Simulation summary

crystal & space group & case & functional & result \\
\hline
Hf1 S2 Se2 Zr1 & #156 & Cl at the S position (ClS) (site 3 of 4), 1 in every 12 substituted & HSE06+D3(BJ) & calculated ε(lowest unoccupied) − ε(highest occupied) 0.000 eV \\
RbScTe2 & P63/mmc & neutral Sc vacancy, 32-atom cell & PBEsol & calculated ε(lowest unoccupied) − ε(highest occupied) 0.000 eV \\
F6 Sr1 V1 Zn1 & #149 & neutral interstitial Cu ($\mathrm{Cu_{i}}$), 27 atoms per supercell & PBEsol & calculated ε(lowest unoccupied) − ε(highest occupied) 0.000 eV \\
As1 Ga2 In2 Sb3 & #38 & Sn at the Ga position (SnGa) (next to 4 Sb), 12.5% Sn-doped & LDA & calculated ε(lowest unoccupied) − ε(highest occupied) 0.000 eV \\
zincblende mercury(II) telluride & - & I at the Te position (ITe), 25% I-doped & HSE06 & calculated ε(lowest unoccupied) − ε(highest occupied) 0.000 eV \\
MgV2HfO6 & R3 & - & PBE0-1/3 & calculated ε(lowest unoccupied) − ε(highest occupied) 4.405 eV; highest spin moment of any atom 1.677 μB \\
Al3 As1 In1 Sb3 & #6 & Hg at the Al position (HgAl) (next to 1 As and 3 Sb), 1 in every 12 substituted & PBEsol & calculated ε(lowest unoccupied) − ε(highest occupied) 0.000 eV \\
C3 Si5 & #121 & Sb at the Si position (SbSi) (4-fold site), 4% Sb-doped & optPBE-vdW & calculated ε(lowest unoccupied) − ε(highest occupied) 0.000 eV \\